r²SCAN gives NbVW (space group P4/nmm) a formation energy of 0.00 eV/atom.
HSE predicts that Yb2CdSe4 (space group Fd-3m) has a calculated band gap of 1.44 eV.
r²SCAN gives Sr2AgAu (space group P21/m) a width of hyperbolic range of 0.00 eV and a mean interband ε2 from 800 to 2500 nm of 24.
r²SCAN gives Ti4VMn5 (space group P4/mmm) a states at the Fermi level per eV per atom of its element (Ti 3d) of 0.56, a states at the Fermi level per eV per atom of its element (V 3d) of 0.34 and a states at the Fermi level per eV per atom of its element (Mn 3d) of 0.73.
r²SCAN gives TlOs(SO$_{4}$)$_{2}$ (space group C2/m) a mean Bader charge (Tl) of 0.90 e, a mean Bader charge (Os) of 1.82 e, a mean Bader charge (S) of 4.04 e and a mean Bader charge (O) of -1.35 e.
r²SCAN predicts that SrCaRu$_{2}$O$_{8}$ (space group P$\bar{3}$m1) has a bulk modulus of 55 GPa.
r²SCAN predicts that Ti$_{2}$CoNi$_{9}$ (space group P4/mmm) has a calculated band gap of 0.00 eV.
r²SCAN predicts that Sr2CaMg (space group Imm2) has a field gradient Vzz (Ca) of 1.03 ×10²¹ V/m², a field gradient's asymmetry (Ca) of 0.05, a quadrupole coupling size (Ca) of 1.02 MHz, a highest NQR line (Ca) of 0.218 MHz, a field gradient Vzz (Mg) of -0.43 ×10²¹ V/m² and a field gradient's asymmetry (Mg) of 0.18.
r²SCAN predicts that BaMg3Ga2 (space group C2/m) has a mean Bader basin volume (Ba) of 30.7 Å³, a mean Bader basin volume (Mg) of 10.2 Å³ and a mean Bader basin volume (Ga) of 46.0 Å³.
r²SCAN gives Pd$_{4}$Pt$_{4}$Ga (space group I4/mmm) a mean Bader basin volume (Pd) of 14.3 Å³, a mean Bader basin volume (Pt) of 16.4 Å³ and a mean Bader basin volume (Ga) of 10.9 Å³.
r²SCAN gives Sc$_{3}$MgC (space group P6$_{3}$/mmc) a reflectance (450 nm) of 38 %, a reflectance (550 nm) of 45 %, a reflectance (633 nm) of 47 % and a reflectance (650 nm) of 46 %.
r²SCAN+rVV10 predicts that SnMo$_{6}$Te$_{6}$ (space group C2/m) has a states at the Fermi level per eV per atom of its element (Sn 5s) of 0.003, a states at the Fermi level per eV per atom of its element (Sn 5p) of 0.096, a states at the Fermi level per eV per atom of its element (Mo 4d) of 0.20, a states at the Fermi level per eV per atom of its element (Te 5s) of 0.003 and a states at the Fermi level per eV per atom of its element (Te 5p) of 0.055.